compound; space group; method; remark; result
Co3 Ru4 Ta1; No. 187; r²SCAN; -; "largest atomic magnetic moment 1.62 μB; volume magnetization μ0M 0.00 T; magnitude of the spin polarization at the Fermi level 0.00 %; magnetic energy difference ΔE = E_other − EFM (lowest-energy other order) -80 meV per magnetic atom"
PbLa3W4O14; C2/m; r²SCAN+U; -; "largest atomic magnetic moment 0.98 μB; volume magnetization μ0M 0.27 T; magnetic energy difference ΔE = E_other − EFM (lowest-energy other order) 10.7 meV per magnetic atom"
Br1 Cu1 H1 O1; No. 61; r²SCAN+rVV10; -; "largest atomic magnetic moment 0.62 μB; volume magnetization μ0M 0.00 T; magnetic energy difference ΔE = E_other − EFM (lowest-energy other order) -5 meV per magnetic atom"
Be1 Co2 Ti1; No. 166; r²SCAN; the magnetic order is undecided; "largest atomic magnetic moment 1.37 μB; volume magnetization μ0M 0.49 T; magnitude of the spin polarization at the Fermi level 44 %; magnetic energy difference ΔE = E_other − EFM (lowest-energy other order) 1 meV per magnetic atom"